First-principles data

## ZrO<sub>2</sub> with an amorphous structure, reaction Zr-O + H2 → Zr-H + H-O of one molecule with one Zr-O bond, before reaction, with the molecule by one 2.07 Å bond chosen for a low TS, which joins the attacked Zr (6 O neighbours) and the leaving O (3 Zr neighbours, at 126° and 129° to the bond)
r2SCAN+rVV10 results
remark: a learned potential made the glass; other bonds change too
internuclear distance r between the attacked zirconium and the leaving oxygen: 2.11 Å
Zr(attacked)–H(attacking, from the molecule) distance: 2.39 Å
distance d(H–H) between the molecule's attacking atom and the atom being transferred: 0.77 Å
O(leaving)–H(transferred) distance: 1.90 Å